The band of the symmetric C-H stretch of CH3 bonded to Si (3 modes per cell) at the reacting site before the step O-SiMe3* + AlMe2(OiPr) → O-AlMe(OiPr)* + SiMe4 (earlier: SiMe3(NMe2) binds at O-H and loses NMe2 as HNMe2) on α-cristobalite SiO2(101) slab bearing 4.9 single silanols (≡Si-OH) per square nanometer of surface (simulation cell of 1.6 nm²) was studied in r²SCAN+rVV10 (remark: such values missed their lab check in r2SCAN+rVV10), where its mean harmonic wavenumber weighted by IR intensity equals 3008 cm⁻¹, its anharmonic wavenumber estimated from a Morse potential equals 2882 cm⁻¹ and its harmonic frequency with H replaced by D equals 2162 cm⁻¹.